Within r²SCAN+U, Fr3UCl6 in P2_1/c is found to have an electrons per atom (filled shells, U 6d) of 1.7, an electrons per atom (filled shells, U 5f) of 3.2, a band centre from the valence band top (filled shells, U 5f) of -0.05 eV, an electrons per atom (filled shells, Cl 3p) of 5.6 and a band centre from the valence band top (filled shells, Cl 3p) of -3.96 eV.
Na2TlLaBr6 in R3 was studied in r²SCAN+rVV10, where its electrons per atom (filled shells, Br 4p) equals 5.5 and its band centre from the valence band top (filled shells, Br 4p) equals -1.51 eV.
LaNi<sub>2</sub>ZnAl<sub>4</sub> in Immm was studied in DFT-r2SCAN, where its electrons per atom (filled shells, Zn 3d) equals 9.9, its band centre from the Fermi level (filled shells, Zn 3d) equals -7.40 eV, its electrons per atom (filled shells, Al 3p) equals 2.4 and its band centre from the Fermi level (filled shells, Al 3p) equals -3.23 eV.
Within r²SCAN+rVV10, C<sub>19</sub>H<sub>17</sub>NS in P-1 is found to have an electrons per atom (filled shells, S 3p) of 3.8 and a band centre from the valence band top (filled shells, S 3p) of -2.17 eV.
Within DFT-r2SCAN, Cu<sub>3</sub>Al in Immm is found to have an electrons per atom (filled shells, Cu 3d) of 9.7, a band centre from the Fermi level (filled shells, Cu 3d) of -3.49 eV, an electrons per atom (filled shells, Al 3p) of 2.8 and a band centre from the Fermi level (filled shells, Al 3p) of -4.08 eV.
BaCa3 in Fm-3m was studied in DFT-r2SCAN, where its electrons per atom (filled shells, Ba 5p) equals 6.0 and its band centre from the Fermi level (filled shells, Ba 5p) equals -14.37 eV.
Within DFT-r2SCAN, Ba<sub>2</sub>Pt<sub>3</sub>SbO<sub>12</sub> in R-3m is found to have an electrons per atom (filled shells, Ba 5p) of 6.0, a band centre from the Fermi level (filled shells, Ba 5p) of -11.93 eV, an electrons per atom (filled shells, Pt 5d) of 7.3, a band centre from the Fermi level (filled shells, Pt 5d) of -4.40 eV, an electrons per atom (filled shells, Sb 5s) of 0.7 and a band centre from the Fermi level (filled shells, Sb 5s) of -8.39 eV.
C4H3N2O3PZn in P21/c was studied in r²SCAN+rVV10, where its electrons per atom (filled shells, O 2p) equals 5.1, its band centre from the valence band top (filled shells, O 2p) equals -2.75 eV, its electrons per atom (filled shells, N 2p) equals 3.6, its band centre from the valence band top (filled shells, N 2p) equals -4.77 eV, its electrons per atom (filled shells, H 1s) equals 0.7 and its band centre from the valence band top (filled shells, H 1s) equals -6.29 eV.
Ca<sub>4</sub>RuZn in C2/c was studied in DFT-r2SCAN, where its electrons per atom (filled shells, Ru 4d) equals 8.3, its band centre from the Fermi level (filled shells, Ru 4d) equals -1.12 eV, its electrons per atom (filled shells, Zn 3d) equals 10 and its band centre from the Fermi level (filled shells, Zn 3d) equals -7.33 eV.
Within DFT-r2SCAN, Co<sub>4</sub>NiIn<sub>5</sub> in P4/mmm is found to have an electrons per atom (filled shells, In 5p) of 2.4 and a band centre from the Fermi level (filled shells, In 5p) of -4.07 eV.
K<sub>4</sub>GeO<sub>4</sub> in P2<sub>1</sub>/c was studied in DFT-r2SCAN, where its electrons per atom (filled shells, K 3p) equals 6.0, its band centre from the valence band top (filled shells, K 3p) equals -12.32 eV, its electrons per atom (filled shells, Ge 4s) equals 0.5, its band centre from the valence band top (filled shells, Ge 4s) equals -5.51 eV, its electrons per atom (filled shells, Ge 4p) equals 1.0 and its band centre from the valence band top (filled shells, Ge 4p) equals -2.66 eV.
NbFe<sub>4</sub>Ga in F-43m was studied in DFT-r2SCAN, where its electrons per atom (filled shells, Ga 4p) equals 2.7 and its band centre from the Fermi level (filled shells, Ga 4p) equals -3.74 eV.
Within r²SCAN+rVV10, glycine silver nitrate in P2_1 is found to have an electrons per atom (filled shells, Ag 4d) of 9.9, a band centre from the valence band top (filled shells, Ag 4d) of -2.06 eV, an electrons per atom (filled shells, C 2p) of 2.3, a band centre from the valence band top (filled shells, C 2p) of -6.45 eV, an electrons per atom (filled shells, O 2p) of 4.6 and a band centre from the valence band top (filled shells, O 2p) of -4.05 eV.
Within r²SCAN+U, Cu3Fe2(SeO3)6 in P21/c is found to have an electrons per atom (filled shells, Cu 3d) of 9.2, a band centre from the valence band top (filled shells, Cu 3d) of -3.41 eV, an electrons per atom (filled shells, Fe 3d) of 5.6, a band centre from the valence band top (filled shells, Fe 3d) of -5.91 eV, an electrons per atom (filled shells, Se 4p) of 2.1 and a band centre from the valence band top (filled shells, Se 4p) of -4.99 eV.
Within r²SCAN+rVV10, C14H6Br4F4I2N6 in P-1 is found to have an electrons per atom (filled shells, C 2p) of 2.3, a band centre from the valence band top (filled shells, C 2p) of -6.02 eV, an electrons per atom (filled shells, H 1s) of 0.5, a band centre from the valence band top (filled shells, H 1s) of -7.49 eV, an electrons per atom (filled shells, N 2p) of 3.7 and a band centre from the valence band top (filled shells, N 2p) of -5.11 eV.
Within DFT-r2SCAN, Sc4SbN3 in P63/mmc is found to have an electrons per atom (filled shells, Sc 3d) of 1.6, a band centre from the Fermi level (filled shells, Sc 3d) of -3.59 eV, an electrons per atom (filled shells, Sb 5s) of 1.6, a band centre from the Fermi level (filled shells, Sb 5s) of -10.28 eV, an electrons per atom (filled shells, Sb 5p) of 3.6 and a band centre from the Fermi level (filled shells, Sb 5p) of -3.91 eV.
PbS in I4/mmm was studied in r²SCAN+rVV10, where its electrons per atom (filled shells, Pb 6s) equals 1.9, its band centre from the valence band top (filled shells, Pb 6s) equals -7.18 eV, its electrons per atom (filled shells, Pb 6p) equals 1.6, its electrons per atom (filled shells, S 3p) equals 4.7 and its band centre from the valence band top (filled shells, S 3p) equals -2.26 eV.
Within DFT-r2SCAN, CaAu<sub>2</sub>GaGe in P4/nmm is found to have an electrons per atom (filled shells, Au 5d) of 9.6, a band centre from the Fermi level (filled shells, Au 5d) of -5.24 eV, an electrons per atom (filled shells, Ga 4s) of 1.3, a band centre from the Fermi level (filled shells, Ga 4s) of -6.47 eV, an electrons per atom (filled shells, Ga 4p) of 2.5 and a band centre from the Fermi level (filled shells, Ga 4p) of -3.34 eV.
Na5LuW4O16 in I41/a was studied in DFT-r2SCAN, where its electrons per atom (filled shells, Lu 5d) equals 1.1, its band centre from the valence band top (filled shells, Lu 5d) equals -2.98 eV, its electrons per atom (filled shells, Lu 4f) equals 14, its band centre from the valence band top (filled shells, Lu 4f) equals -1.51 eV, its electrons per atom (filled shells, W 5d) equals 3.2 and its band centre from the valence band top (filled shells, W 5d) equals -3.56 eV.
Hf<sub>2</sub>CoRhSb<sub>2</sub> in Pm was studied in DFT-r2SCAN, where its electrons per atom (filled shells, Sb 5s) equals 1.5, its band centre from the valence band top (filled shells, Sb 5s) equals -10.24 eV, its electrons per atom (filled shells, Sb 5p) equals 3.6 and its band centre from the valence band top (filled shells, Sb 5p) equals -3.66 eV.
Rb<sub>3</sub>Nb(O<sub>2</sub>)<sub>4</sub> in I-42m was studied in DFT-r2SCAN, where its electrons per atom (filled shells, Rb 4p) equals 6.0, its band centre from the valence band top (filled shells, Rb 4p) equals -9.59 eV, its electrons per atom (filled shells, Nb 4d) equals 2.4, its band centre from the valence band top (filled shells, Nb 4d) equals -3.72 eV, its electrons per atom (filled shells, O 2p) equals 4.5 and its band centre from the valence band top (filled shells, O 2p) equals -3.30 eV.
Ba<sub>3</sub>Ag<sub>4</sub>Au<sub>2</sub> in C2/m was studied in DFT-r2SCAN, where its electrons per atom (filled shells, Ba 5p) equals 6.0, its band centre from the Fermi level (filled shells, Ba 5p) equals -14.20 eV, its electrons per atom (filled shells, Ag 4d) equals 9.9, its band centre from the Fermi level (filled shells, Ag 4d) equals -4.96 eV, its electrons per atom (filled shells, Au 5d) equals 9.9 and its band centre from the Fermi level (filled shells, Au 5d) equals -4.48 eV.
RbBrO<sub>3</sub> in R3m was studied in DFT-r2SCAN, where its electrons per atom (filled shells, Rb 4p) equals 6.0, its band centre from the valence band top (filled shells, Rb 4p) equals -8.33 eV, its electrons per atom (filled shells, Br 4p) equals 2.4, its band centre from the valence band top (filled shells, Br 4p) equals -5.71 eV, its electrons per atom (filled shells, O 2p) equals 4.8 and its band centre from the valence band top (filled shells, O 2p) equals -1.92 eV.
C<sub>12</sub>H<sub>34</sub>Cl<sub>6</sub>O<sub>14</sub>Tb<sub>2</sub> in P-1 was studied in r²SCAN+rVV10, where its electrons per atom (filled shells, O 2p) equals 4.7, its band centre from the valence band top (filled shells, O 2p) equals -3.90 eV, its electrons per atom (filled shells, Cl 3p) equals 5.6 and its band centre from the valence band top (filled shells, Cl 3p) equals -0.84 eV.
BaPt<sub>2</sub>Ge<sub>2</sub> in C2/c was studied in DFT-r2SCAN, where its electrons per atom (filled shells, Ge 4p) equals 3.0 and its band centre from the Fermi level (filled shells, Ge 4p) equals -3.63 eV.
C12H2AgBr2N4 in P-1 was studied in r²SCAN+rVV10, where its electrons per atom (filled shells, Ag 4d) equals 9.8, its band centre from the valence band top (filled shells, Ag 4d) equals -2.23 eV, its electrons per atom (filled shells, C 2p) equals 2.5, its band centre from the valence band top (filled shells, C 2p) equals -5.88 eV, its electrons per atom (filled shells, N 2p) equals 3.6 and its band centre from the valence band top (filled shells, N 2p) equals -4.70 eV.
Within DFT-r2SCAN, LaCo<sub>3</sub>Ga<sub>2</sub> in P6/mmm is found to have an electrons per atom (filled shells, La 5d) of 2.4, a band centre from the Fermi level (filled shells, La 5d) of -2.48 eV, an electrons per atom (filled shells, La 4f) of 0.2, a band centre from the Fermi level (filled shells, La 4f) of -1.58 eV, an electrons per atom (filled shells, Co 3d) of 7.8 and a band centre from the Fermi level (filled shells, Co 3d) of -2.01 eV.
Cd(NH<sub>3</sub>)<sub>2</sub>F<sub>2</sub> in C2/m was studied in r²SCAN+rVV10, where its electrons per atom (filled shells, F 2p) equals 5.8 and its band centre from the valence band top (filled shells, F 2p) equals -2.28 eV.
Within DFT-r2SCAN, ZnTa<sub>2</sub>(P<sub>2</sub>O<sub>7</sub>)<sub>3</sub> in P2<sub>1</sub>/c is found to have an electrons per atom (filled shells, Zn 3d) of 10, a band centre from the valence band top (filled shells, Zn 3d) of -2.71 eV, an electrons per atom (filled shells, Ta 5d) of 2.3, a band centre from the valence band top (filled shells, Ta 5d) of -5.24 eV, an electrons per atom (filled shells, P 3p) of 1.1 and a band centre from the valence band top (filled shells, P 3p) of -5.77 eV.
Y<sub>2</sub>RuGa<sub>8</sub> in P4/mmm was studied in DFT-r2SCAN, where its electrons per atom (filled shells, Ga 4p) equals 1.9 and its band centre from the Fermi level (filled shells, Ga 4p) equals -3.35 eV.
CrF<sub>5</sub> in Pbcm was studied in r²SCAN+U+rVV10, where its electrons per atom (filled shells, Cr 3d) equals 3.6, its band centre from the valence band top (filled shells, Cr 3d) equals -4.46 eV, its electrons per atom (filled shells, F 2p) equals 5.4 and its band centre from the valence band top (filled shells, F 2p) equals -3.12 eV.
Within DFT-r2SCAN, CuZn<sub>2</sub>Ga in Pmmn is found to have an electrons per atom (filled shells, Ga 4p) of 3.1 and a band centre from the Fermi level (filled shells, Ga 4p) of -4.15 eV.